adsorbate-free Si0.5Ge0.5(001)-(2×1) with its in-plane lattice constrained to that of Si (−2.0%), reaction PH3(g) → PH2* + H* (dissociative adsorption) at the two atoms of one dimer (bare Ge and bare Ge), lateral cell area of 2.36 nm²; r²SCAN+rVV10 (remark: one random arrangement of the alloy); interatomic distance of the newly created P-Ge bond in the reaction product 2.33 Å; interatomic distance of the newly created H-Ge bond in the reaction product 1.53 Å